Computed values

Calculations on the band of the N-N stretch of NH2 bonded to N (mixed with the skeletal bend at Mo bonded to four F and two N; one mode per cell) at the reacting site after the step N-MoF5* + N2H4 → N-MoF4(NHNH2)* + HF (earlier: MoF6 binds at N-H and loses F as HF; one surface proton had also moved) on β-Si3N4(0001) surface terminated with 6.0 NH2 and 6.0 NH per nm² (1.5 nm² supercell) with PBEsol (remark: the product may have lower forms) yield an average length of the stretching bonds of 1.371 Å.
Calculations on the band of the symmetric Si-N stretch of N bonded to two C and Si (one mode per cell) at the reacting site after the step O-H* + SiMe2(NMe2)2 → O-SiMe(NMe2)2* + CH4 on (101)-oriented alpha-cristobalite SiO2 with 4.9 Q3 Si-OH surface sites per nm² (1.6 nm² supercell) with PBEsol (remark: the product may have lower forms) yield an average length of the stretching bonds of 1.755 Å.
With rev-vdW-DF2, we obtain for the band of the C-H stretch of CH bonded to two C and Hf (the lower in wavenumber of 2 such; one mode per cell) at the reacting site after the step O-H* + Hf(MeCp)2Me(OMe) → O-Hf(MeCp)2(OMe)* + CH4 on hydroxylated α-Al2O3(0001) (15.3 bridging OH/nm²) (1.4 nm² supercell) (remark: the product may have lower forms) an average length of the stretching bonds of 1.098 Å.
With rev-vdW-DF2, we obtain for the band of the Si-H stretch of SiH bonded to three Si (one mode per cell) at the reacting site after the step Si2H6(g) → Si2H5* + H* (at neighbouring atoms of two dimers in one row (bare Si and bare Ge)) on clean Si(001)-2×1 (2.4 nm² cell) (remark: the product may have lower forms) an average length of the stretching bonds of 1.508 Å.
With r2SCAN+rVV10, we obtain for the band of the antisymmetric C-H stretch of CH3 bonded to Ru and Si (2 modes per cell) at the reacting site before the step Cl* + SiMe3* → SiMe3Cl (earlier: SiMe3Cl dissociates at its bond to Cl) on pristine Ru(0001) (1.0 nm² supercell) an average length of the stretching bonds of 1.094 Å and an axial component of the bond's Cartesian interatomic force constant of 30.3 eV/Å².
Calculations on the band of the Hf-O stretch of OH bonded to Hf (3 modes per cell) on OH-terminated amorphous HfO2 (6.7 OH nm⁻²) (1.2 nm² supercell) with r2SCAN+rVV10 (remark: one small patch, and a learned potential made the glass) yield an average length of the stretching bonds of 2.015 Å, an axial component of the bond's Cartesian interatomic force constant of 14.2 eV/Å² and a band composition (share of the assigned motion) of 53 %.
With rev-vdW-DF2, we obtain for the band of the symmetric P-H stretch of PH2 bonded to P (one mode per cell) at the reacting site after the step PH3(g) + H* → PH2* + H2(g) (at a surface P atom; with one H on each dimer) on H-covered In0.5Ga0.5P(001)-2×2 (1.3 nm² supercell) (remark: the product may have lower forms) an average length of the stretching bonds of 1.434 Å.
Calculations on the band of the antisymmetric C-H stretch of CH3 bonded to Si (6 modes per cell) at the reacting site after the step O-H* + SiMe3(NMe2) → O-SiMe3* + HNMe2 on 4H-SiC(0001), with one OH on each top Si atom (1.0 nm² cell) with PBEsol (remark: an idealized termination; the product may have lower forms) yield an average length of the stretching bonds of 1.102 Å.